{"compound": "ThNI", "system": "Br substituting for I in a sheet, 25% Br", "method": "HSE", "ionization potential [eV]": 6.6}
{"compound": "Co1 Ir1 Si2 Sr2", "space_group": "No. 115", "system": "neutral Si-site vacancy, calculated in a cell of 24 atoms", "method": "HSE", "electronic density of states near the Fermi level (within about 0.4 eV) [states/eV per atom]": 0.479}
{"compound": "Br3 In1 K1", "space_group": "No. 146", "method": "HISS+SOC", "calculated band gap [eV]": 2.6}
{"compound": "Cu1 Ti2 V2", "space_group": "No. 69", "method": "optPBE-vdW", "electronic density of states near the Fermi level (within about 0.4 eV) [states/eV per atom]": 1.249}